{"formula": "corundum (Al2O3)", "case": "arsenic substitutional on aluminum (As_Al), charge -1, spin 1/2, about C3 symmetry, nucleus: Al with 6 O at 1.79 to 1.99 Å, 3.94 Å from the atom with the most spin, mean of 3 alike", "xc": "DD-PBE0 on HSE06 geometries", "aluminum-27 nuclear quadrupole coupling eQV_zz/h [MHz]": -5.60, "integrated spin magnetization in the atom's Voronoi volume [electrons]": 0.001}
{"formula": "3C-SiC", "sg": "F-43m", "case": "niobium substitutional on carbon (Nb_C), charge +1, Nb relaxed off the site, no free-carrier scattering, 1e20 defects/cm³", "xc": "PBEsol (partly with r2SCAN force constants) + T-matrix and Boltzmann transport", "remark": "the same calculation in r2SCAN missed its lab check on dopants that give free carriers; the defect's scattering is probably a little low; may not be converged in the phonon mesh; from a small supercell, whose images affect the defect strongly", "κ_ph at T = 200 K [W/(m·K)]": 196, "κ_ph at T = 400 K [W/(m·K)]": 120, "κ_ph at T = 600 K [W/(m·K)]": 89.5}